Compound & Space group & Case & experimental value & Functional & Remark & E$_{surf}$ [J/m^2] \\
\hline
Ti5ZnSb2 & I4/mcm & (100) surface, 10.4 Å film & - & LDA & doubtful: it includes the strain energy of another functional's geometry & 1.83 \\
La6ZnIn5 & Cmmm & (010) surface, 16.4 Å film & - & HSE & doubtful: it includes the strain energy of another functional's geometry & 0.77 \\
GaAlAsSb & Pmm2 & (010) surface, 10.5 Å film & - & HISS & doubtful: it includes the strain energy of another functional's geometry & 0.70 \\
CuNi$_{4}$Se$_{8}$ & F-43m & (001)-oriented surface, film thickness 4.9 Å & - & r²SCAN & - & 0.32 \\
TiMo3 & Cmmm & (100) surface, 9.4 Å film & - & EAM (force field) & - & 2.24 \\
Ga$_{2}$CuTe$_{4}$ & I-42m & (101)-oriented surface, film thickness 10.3 Å & - & PET-OMAD-S (machine-learned potential) & - & 0.42 \\
LaPtGa2Al & Imm2 & (100) surface, 8.5 Å film & - & GGA-PBEsol & - & 1.36 \\
BaSiSe$_{3}$ & C2/m & (001)-oriented surface, film thickness 16.0 Å & - & vdW-DF3-opt1 & doubtful: it includes the strain energy of another functional's geometry & 0.26 \\
AlMoNbTi & P4mm & (110)-oriented surface, film thickness 4.6 Å & - & HSE & doubtful: it includes the strain energy of another functional's geometry & 2.34 \\
ordered Rb$_{0.5}$K$_{0.5}$C & Pnma & (010)-oriented surface, film thickness 5.7 Å & - & HSE & - & 0.24 \\
Sn$_{2}$Pd$_{4}$La & P4$_{2}$/mnm & (100)-oriented surface, film thickness 4.0 Å & - & HSE & doubtful: it includes the strain energy of another functional's geometry & 1.32 \\
ZnMoZrHf & P4mm & (110)-oriented surface, film thickness 11.9 Å & - & r2SCAN+SOC & doubtful: it includes the strain energy of another functional's geometry & 2.01 \\
ZnSe & R3m & (11-20)-oriented surface, film thickness 9.9 Å & ZnSe (F-43m): surface energy 0.6 J/m² ((110) face, fracture energy, fracture experiments) & LDA & doubtful: it includes the strain energy of another functional's geometry & 0.47 \\
Ac$_{2}$SrS$_{2}$H$_{4}$ & I4/mmm & (100)-oriented surface, film thickness 4.2 Å & - & vdW-DF-cx & doubtful: it includes the strain energy of another functional's geometry & 0.87 \\
PdBaP & I4$_{1}$md & (100)-oriented surface, film thickness 10.9 Å & - & LDA & doubtful: it includes the strain energy of another functional's geometry & 0.96 \\
Cu2SnS3 & Cmc21 & (100) surface, 11.4 Å film & - & MS1 & doubtful: it includes the strain energy of another functional's geometry & 0.17 \\